When a substitutional Ir impurity at the Zr site (IrZr) in monoclinic ZrO2 (charge -2, spin 1/2, about C1 symmetry, nucleus: Zr with 7 O at 2.05 to 2.34 Å, 3.63 Å from the atom with the most spin) is calculated with PBEsol on HSE06 geometries (remark: hardly checked against measurements for such a metal; this charge is never the stable one; the isotropic part is numerically unsure by about 3 MHz; the isotropic part lacks core polarization), the isotropic ⁹¹Zr hyperfine coupling a is -11.0 MHz.
When the Sc–Sc complex (ScHf–ScHf) in ordered Hf0.5Zr0.5O2 [Pc] (polar orthorhombic phase, Hf and Zr in alternate (001) planes, charge -1, spin 1/2, about C1 symmetry, nucleus: Zr with 7 O at 2.04 to 2.25 Å, 2.25 Å from the atom with the most spin) is calculated with DD-PBE0 on HSE06 geometries (remark: this charge is never the stable one; the isotropic part is numerically unsure by about 3 MHz; the isotropic part lacks core polarization), the isotropic ⁹¹Zr hyperfine coupling a is 8.40 MHz.